Calculations on gaseous Pb(OH)2⁻ (doublet, anion of: dihydroxolead) with ωB97X-D3(BJ) yield a lead–oxygen distance (centre to ligand) of 2.192 Å and a bond angle ∠(O–Pb–O) of 92 °.

Calculations on gaseous Pb(OH) with PBE0-D3(BJ) yield a Pb-O internuclear separation (center-ligand) of 2.089 Å, an intrinsic atomic orbital charge on the central Pb of 0.48 e and a Q_Bader of the central Pb of 0.61 e.

Calculations on gaseous PbOCl (name: chlorooxolead) with ωB97X-D3(BJ) yield a Pb–O separation of 2.096 Å, a Pb–Cl separation of 2.436 Å and a Cl–Pb–O angle of 93 °.